Computed values

In2Ga3N5 (R3m), neutral vacancy on the N sublattice (site 1 of 5), 30 atoms/cell / PBEsol (remark: doubtful: the moment doesn't fit the electron count, so bands are partly filled on this k-mesh) / net spin moment of the cell: 0.645 μB / largest spin moment on one atom: 0.069 μB
HfZr2TiO8 (P2), O-site N (site 2 of 4), 1 of 32 replaced / r²SCAN+D3(BJ)-ATM (remark: doubtful: it includes the strain energy of another functional's geometry) / substitution energy: 5.55 eV
Al5P2As3 (R3m), (11-20) face, slab thickness = 4.0 Å / PBE+D4 (remark: doubtful: it includes the strain energy of another functional's geometry) / surface energy: 0.85 J/m2
AlBAs2 (R3m), (11-20) face, slab thickness = 3.7 Å / PBE0@PBE / calculated smallest direct gap: 2.920 eV